{"compound": "AuPAs", "space_group": "#198", "method": "r²SCAN", "incompressibility [GPa]": 110}
{"compound": "Sn2CoCa", "space_group": "#129", "system": "under 6 GPa pressure", "method": "WC", "average DOS within approximately ±0.2 eV of the Fermi level [states/eV per atom]": 0.734}
{"compound": "C8H4Cl2N2", "space_group": "C2/c", "system": "at 2 GPa", "method": "r²SCAN+D3(BJ)-ATM", "electron effective mass [m0]": 2.98}
{"compound": "Cu2Au7", "space_group": "#162", "method": "EAM (force field)", "elastic stiffness c44 [GPa]": 30.46, "VRH Poisson's ratio": 0.402, "isotropic aggregate V_P [km s⁻¹]": 3.450, "aggregate shear-wave velocity V_S [km s⁻¹]": 1.395, "Θ_D (elastic) [K]": 186.8}